Simulation summary

crystal & symmetry & system & method & remark & result \\
\hline
alpha-alumina & R$\bar{3}$c, No. 167 & (La$_{Al}$–Y$_{Al}$) defect complex, in its lowest form at each charge & DFT-r2SCAN & not checked against measurements & ε(+/0) − E$_v$ 0.46 eV; pressure coefficient of ε(+1/0) − E$_V$ 4 meV/GPa; rate of change with pressure of E$_C$ − E$_T$ for the (+1/0) level 45 meV/GPa \\
the reaction CH3N* → CH3* + N* on Al-terminated NiAl(100) & - & - & harmonic transition-state theory on rev-vdW-DF2 & this method missed its lab check on barriers & log10(k$_1$/s⁻¹), forward step, T = 200 °C -2.7; log10(k$_1$/s⁻¹), forward step, T = 300 °C 0.3; log10(k$_1$/s⁻¹), forward step, T = 400 °C 2.4; log10 of the backward rate constant in site⁻¹ s⁻¹ at 300 °C and unit coverages -9.5 \\
ordered Hf$_{0.5}$Zr$_{0.5}$O$_2$ & Pc, No. 7 & (F$_{O}$–Mg$_{Hf}$) defect complex, polar orthorhombic phase, Hf and Zr in alternate (001) planes, charge 0, spin 1/2, on the O site with 1 Hf and 2 Zr at a mean 2.11 Å, about C1 symmetry, nucleus: Zr with 7 O at 2.01 to 2.27 Å, 2.27 Å from the atom with the most spin & DFT-HSE06 & this charge is never the stable one; the isotropic part is numerically unsure by about 3 MHz; the isotropic part lacks core polarization & zirconium-91 principal hyperfine coupling (smallest in magnitude) 8.41 MHz; intermediate-magnitude principal value of the ⁹¹Zr hyperfine tensor 8.47 MHz; ⁹¹Zr hyperfine interaction tensor eigenvalue of greatest magnitude 9.20 MHz \\
InGaZnO$_4$ (IGZO) & P2/m, No. 10 & (N$_{O}$–V$_{Zn}$) defect complex, with its cations ordered, on the O site with 3 In + 1 Zn neighbours at a mean 2.12 Å, and after taking an electron on the O site with 2 Ga + 2 Zn neighbours at a mean 1.99 Å, net spin 0 μB at charge +3 and 1 μB at charge +2 & DFT-r2SCAN & it has rearranged away from the named sites; the same atoms are lower as another defect; such values missed their lab check & Franck–Condon relaxation energy in charge state +3 after a vertical transition from charge state +2 1.17 eV; Huang–Rhys factor for lattice relaxation after the charge-state change +2 → +3, evaluated in charge state +3 33; accepting-mode phonon energy ħΩ for charge state +3, along the +3/+2 configuration coordinate 31 meV; accepting-mode phonon energy ħΩ for charge state +2, along the +3/+2 configuration coordinate 35 meV \\
dissociation of adsorbed Si$_2$H$_6$ into adsorbed SiH$_3$SiH$_2$ and H on the Cl-covered, Si-terminated NbSi$_2$(10$\bar{1}$2) surface (9.1 Cl nm⁻²) & - & 1.53 nm² cell & optB88-vdW//rev-vdW-DF2 & the same calculation in rev-vdW-DF2 missed its lab check on clean surfaces' barriers; the surface itself rearranges; the layer rearranges into a lower form than its reference; the layer rearranges into a higher form than its reference, and a lower one may exist; an adsorbed state may be short-lived; the layer has a lower arrangement that the search missed; counts from the reactant's rearranged layer; the top may be too high, as its layer is in a higher form than the reactant's; the search may have missed a lower arrangement of the layer; may include a further rebuilding of the surface; the barrier may be far too high, as the top wasn't joined to the reactant; getting through the layer probably has a higher barrier; no saddle, as the path falls straight to the products & energy of the highest point on the proposed reaction path with respect to the isolated adsorbed products 0.92 eV \\
reaction SiH3CH3* → SiH2CH3* + H* on Si-terminated MnP-type RhSi(011) (axes b < a < c) precovered with 8.8 CH3 per nm² & - & 1.58 nm² cell & optB88-vdW//rev-vdW-DF2 & the same calculation in rev-vdW-DF2 missed its lab check on clean surfaces' barriers; the layer has a lower arrangement that the search missed; the barrier may be too high, as the path starts above the reactants' lowest state; counts from the reactant's rearranged layer; the top may be too high, as its layer is in a higher form than the reactant's; the search may have missed a lower arrangement of the layer; it binds differently on the clean surface & ΔE$_{TS}$ relative to the clean surface (gas-phase reference for both) 1.46 eV \\
surface step WO$_2$Cl$_2$* + H* → WO$_2$Cl* + HCl* on the Si-terminated (112) surface of tetragonal WSi$_2$ with 7.2 pre-adsorbed H per nm² & - & 1.24 nm² cell & optB88-vdW//rev-vdW-DF2 & the same calculation in rev-vdW-DF2 missed its lab check on clean surfaces' barriers; the layer rearranges into a higher form than its reference, and a lower one may exist & activation energy relative to the separately adsorbed reactants 1.76 eV; ΔE$_{TS}$ relative to the clean surface (gas-phase reference for both) 0.47 eV \\
P diffusion along the Σ3(112)[1$\bar{1}$0] symmetric tilt GB in fcc Ir & - & - & DFT-PBEsol & the same calculation in r2SCAN missed its lab check & E$_{segr}$ vs the solute in its ground-state site in bulk Ir (<0 = bound) -1.23 eV \\
ordered Ga$_{0.875}$Al$_{0.125}$As & F$\bar{4}$3m, No. 216 & Ru$_{Ga}$, an ordered alloy, on the 4a site with 4 As neighbours at a mean 2.46 Å & DFT-HSE06 & - & r$_{min}$(Ru–As), charge state q = +1 2.37 Å; off-center distance of the Ru dopant, charge state +1 0.05 Å; r$_{min}$(Ru–As), charge state q = 0 2.37 Å; off-center distance of the Ru dopant, charge state 0 0.03 Å; r$_{min}$(Ru–As), charge state q = -1 2.35 Å; off-center distance of the Ru dopant, charge state -1 0.20 Å \\
hydroxylated tetragonal SrTiO$_3$(001) (SrO termination, reconstructed) with Sr-Sr bridging OH and lattice OH, after replacing 5.0 OH per nm² with F & - & 1.21 nm² cell & rev-vdW-DF2//r2SCAN+rVV10 & - & vacuum potential energy step change from the unmodified surface, relative to the deep-slab potential 1.32 eV \\
a Si vacancy near the interface of nitrided SiO2 on the polar faces of 4H-SiC & - & 0.6 Å into the 4H-SiC from interface 1, the Si face, (0001), of 4H-SiC against nitrided SiO2, at a site bonded to 3 C + 1 N & DFT-r2SCAN & one site in one model; one charge is only metastable; the same calculation in HSE06 missed its lab check & -2/-3 CTL referenced to the 4H-SiC VBM 2.61 eV; -3/-4 CTL referenced to the 4H-SiC VBM 2.93 eV \\
BAs & F-43m & interstitial Li at the As core of the 30° Shockley partial, Burgers vector 1/6⟨112⟩, line along ⟨110⟩, glide plane (111), core structure: glide set, with its core atoms paired along the line, one defect per 13.5 Å of line & DFT-r2SCAN & this method missed its lab check in Si; the core shifts or is rebuilt, so it depends on the defects' spacing; includes the potential of a charged line, which depends on the cell & E$_b$ to the dislocation (q = +1, E$_b$ > 0 attractive) 0.22 eV \\
the reaction N2O* → NO* + N* on Ru(0001) precovered with 3.1 Me-amd per nm² & - & 1.59 nm² cell, Me-amd: N,N'-dimethylacetamidinate & harmonic transition-state theory on rev-vdW-DF2 & this method missed its lab check on clean surfaces' barriers & log10(k$_1$/s⁻¹), forward step, T = 200 °C 11.0; log10(k$_1$/s⁻¹), forward step, T = 300 °C 11.4; log10(k$_1$/s⁻¹), forward step, T = 400 °C 11.7; decadic logarithm of the reactive sticking coefficient at 300 °C in the absence of blocking by the layer 0.0 \\
rock salt-type ZnO:Na,Al (4.17% Na, 4.17% Al, relative to all cations) & - & stress-free, one quasi-random Zn44Na2Al2O48 cell & r2SCAN+rVV10 & - & V/N$_{cation}$ 19.23 Å³ \\
quartz (silica) & P3$_2$21, No. 154 & Tc$_{Si}$, charge +1, spin 1, about C2 symmetry, nucleus: O with 2 Si at 1.60 to 1.62 Å, 3.53 Å from the atom with the most spin, mean of 2 alike & r2SCAN on HSE06 geometries & in a test radical the isotropic part was over 25% off the all-electron value & a$_{iso}$(¹⁷O) -0.67 MHz; ¹⁷O anisotropic HFCC A$_{aniso}$ (A∥ = A$_{iso}$ + 2A_aniso) -0.33 MHz \\
amorphous In-Zn-O with In:Zn = 1:5 & - & Zn atom (bonded to 4 O; 3.90 Å from the defect) at interstitial H (charge -1; as a hydroxyl; nearest metals Zn at 2.3 Å, Zn at 2.5 Å, Zn at 2.5 Å, Zn at 2.5 Å and In at 2.8 Å) & LAK on r2SCAN geometries & such values missed their lab check; a learned potential made the glass; it may ionize in a larger cell; metals trap two of the electrons, and in HSE06 such forms are almost never as stable as charge +1; includes a lasting rearrangement of the glass & electric quadrupole interaction constant C_Q(⁶⁷Zn) 15.7 MHz \\
clean (110) facet of RuO$_2$ & - & ordered monolayer of C6H6O (R-OH → RO* + H*, R = phenyl, H* on a surface anion), 5.1 molecules per nm², 2 per cell & rev-vdW-DF2 & this kind of calculation missed its lab check; r2SCAN+rVV10's magnetism here may be an artefact; such tilts were far too large; without spin, though the layer may be magnetic & average tilt of the tails away from the perpendicular to the surface 17 degrees \\
pristine (0001) facet of β-phase Si$_3$N$_4$ & - & C atom (in C12H9Co2O6; bonded to O and Co; C-O 1.14 Å, C-Co 1.77 Å; one of 3 alike) of reacted dicobalt hexacarbonyl tert-butylacetylene (split into C12H9Co2O6 (on N and Si) and H (on N)), coverage 0.67 per nm² & HSE06 ΔSCF on r2SCAN+rVV10 geometries & not checked against measurements; the surface is metastable, as it has a lower form; other products may be lower; less sure, as electrons probably drifted into a level that the hole pulls down & core-level C 1s binding-energy shift (relative to C bonded to O and Co in gaseous CCTBA, a mean over 6 such atoms) -1.04 eV \\
Re & P63/mmc & free-standing 1.34 nm thick (0001) film, 6 atomic layers & PBEsol + non-self-consistent spin-orbit coupling on rescaled r2SCAN geometries & - & g(E$_F$), electronic density of states per atom at the Fermi level 0.710 states/(eV atom) \\
gas-phase oxidative addition of NH$_3$ to Ir(CH$_2$CHCH$_2$)(CO)$_3$ to form IrH(CH$_2$CHCH$_2$)(NH$_2$)(CO)$_3$ & - & - & ωB97X-D3(BJ) & - & BO_Mayer(Ir–H) of the new bond in the product 0.83 \\
gas-phase oxidative addition of SiH$_2$Cl$_2$ to Mo(CH$_2$CHCHCH$_2$)$_2$ to form Mo(CH$_2$CHCHCH$_2$)$_2$(SiH$_2$Cl)Cl & - & - & r2SCAN-D4//ωB97X-D3(BJ) & the same calculation in ωB97M-V missed its lab check on activation energies & enthalpy change at 298 K from the separated reactants to the singlet activated complex of step 2 of 2 -109.9 kJ/mol \\
AlN(10$\bar{1}$0) slab with each top Al terminated by a single NH$_2$ and each top N by a single H & - & Cl atom (bonded to Al; accepting 3 H bonds from N; one of 2 alike) of intact adsorbed AlCl3, coverage 1.08 per nm² & PBEsol ΔSCF on r2SCAN+rVV10 geometries & not checked against measurements & Cl 2p3/2 XPS chemical shift referenced to the Cl atom bonded to Al in the free AlCl$_3$ molecule -4.22 eV \\
RuAl (ruthenium aluminide) & Pm$\bar{3}$m, No. 221 & random substitution of ruthenium by nickel, 11.8 per 100 lattice sites, or 24% of the Ru sites, atoms at rest, averaged over directions & LDA + Kubo-Greenwood on PBEsol geometries & - & ρ$_0$ 28.8 μΩ·cm; residual resistivity per unit defect concentration 2.4 μΩ cm per % of sites \\
SiH$_4$ on Si-terminated Mo$_3$Si(110) with 8.9 preadsorbed Si atoms per nm² & - & 1.35 nm² cell & optB88-vdW//rev-vdW-DF2 & the same calculation in rev-vdW-DF2 missed its lab check on clean surfaces & energy of adsorption (negative = exothermic) -0.34 eV \\
4H-SiC & P63mc & Al on Si's site next to Cl on C's site, 4H polytype, charge -2, on the C site with 4 Si at 1.88 to 1.90 Å and the Si site with 4 C at 1.88 to 1.89 Å, atom: Cl with 3 Si at 2.15 to 2.61 Å and 1 Al at 2.23 Å, part of the defect & r2SCAN ΔSCF & such values missed their lab check, which had only other elements & Cl 2p XPS chemical shift vs. Cl on the C site (q = +3) -3.00 eV; initial-state contribution to the Cl 2p core-level shift relative to substitutional Cl on the C site in charge state +3 -3.22 eV; final-state component of the Cl 2p CLS (vs. Cl_C with q = +3) 0.22 eV \\
pristine Mo(110) & - & Si atom (bonded to 3 O and C) of intact adsorbed Si(nPr)(OMe)3, coverage 0.65 per nm² & r2SCAN on r2SCAN+rVV10 geometries & at best metastable, as a reacted form is lower & atoms-in-molecules (AIM) charge on Si in the ground state 3.08 e; atoms-in-molecules (AIM) charge on Si with the core vacancy present and its charge counted 2.83 e; core-hole-induced increase in the adsorbate's Bader electron count (overestimates CT) 0.54 \\
wurtzite AlN alloyed with Zn and Hf at 16.7% and 16.7% of the cation sites, respectively & - & (0001) film at -3% biaxial strain, one quasi-random Al32Zn8Hf8N48 cell, uniform polarization reversal through the layered hexagonal structure & r2SCAN+rVV10 & not checked against measurements & ferroelectric switching barrier 522.0 meV per formula unit; energy difference between the reversed and initial states at fixed dopant positions -8.1 meV per formula unit; spontaneous polarization P$_s$ (half the switched charge along c) 137.4 μC cm⁻² \\
overall reaction WF$_6$(g) + (3/2) (CH$_3$)$_3$CNH$_2$(g) → W(s) + (9/8) CH$_3$C(CH$_2$)CH$_3$(g) + (3/2) HCN(g) + 6 HF(g) & - & - & optB88-vdW//rev-vdW-DF2 & this method missed its lab check, putting depositions too far uphill & electronic contribution to the reaction energy 7.66 eV; Gibbs free energy of reaction at 200 °C and 1 bar partial pressure of each gas 2.87 eV; Gibbs free energy of reaction at 300 °C and 1 bar partial pressure of each gas 1.97 eV; Gibbs free energy of reaction at 400 °C and 1 bar partial pressure of each gas 1.06 eV \\
amorphous Y$_2$Si$_2$O$_7$ network & - & one Kr atom & transition-state theory on PBE0-D3(BJ) on r2SCAN+rVV10 geometries & not checked against measurements; a learned potential made the glass; uncertain by an order of magnitude or more; a real film may be far more permeable; in some cells a lower path may be missing, or counted from a lower form of the glass & log₁₀[P/(mol m⁻¹ s⁻¹ Pa⁻¹)] for the dilute gas at 25 °C, 5-cell median -90.6; log₁₀[P/(mol m⁻¹ s⁻¹ Pa⁻¹)] for the dilute gas at 200 °C, 5-cell median -62.4; log₁₀[P/(mol m⁻¹ s⁻¹ Pa⁻¹)] for the dilute gas at 400 °C, 5-cell median -48.2; log₁₀[P/(mol m⁻¹ s⁻¹ Pa⁻¹)] for the dilute gas at 900 °C, 5-cell median -33.7 \\
amorphous InGaZnO_x (In/Ga/Zn molar ratio 2/1/1) & - & Ga atom (neighbours O at 1.80, 1.83, 1.86 and 1.87 Å; nearest metal Zn at 3.13 Å; 2.27 Å from the defect) at interstitial H (charge +1; as a hydroxyl; nearest metals Ga at 2.3 Å, In at 2.6 Å, In at 2.8 Å, Ga at 3.1 Å and In at 3.2 Å) & HSE06 ΔSCF on r2SCAN geometries & not checked against measurements; a learned potential made the glass; includes a lasting rearrangement of the glass; without the cell's charged background, about 0.2 eV higher per unit of positive charge & Ga 2p core-level shift (CLS) from the mean Ga binding energy in the pristine film -0.04 eV \\
V_O+H near the SiO$_2$/Si$_{0.75}$Ge$_{0.25}$(001) interface, with the Si$_{0.75}$Ge$_{0.25}$ strained to Si & - & 0.3 Å into the Si0.75Ge0.25 from interface 1 & HISS & one site in one model; shallow levels aren't counted & stable charge state q at E$_F$ = E$_V$ (Si$_{0.75}$Ge$_{0.25}$) 1 e; favored charge state under n-type-limit conditions, E$_F$ = E$_C$ of Si$_{0.75}$Ge$_{0.25}$ -1 e \\
aminated monoclinic HfO$_2$(001) (bridging NH$_2$: 3.8 nm⁻², bridging OH: 3.8 nm⁻²) & - & C atom (in C8H25N4Sn; bonded to 3 H and N; 1.7 Å above the adsorbate-free surface's top heavy atom; one of 6 alike) of reacted Sn(NMe2)4 (turned into C8H25N4Sn (with H from the slab, on Hf and N)), coverage 0.95 per nm² & HSE06 ΔSCF on r2SCAN+rVV10 geometries & its lab check passed, but had no case like this; the surface is metastable, as it has a lower form; other products may be lower & E$_B$(C 1s) (adsorbate-free surface E$_{vac}$ = 0, calibrated to one experimental line) 289.67 eV \\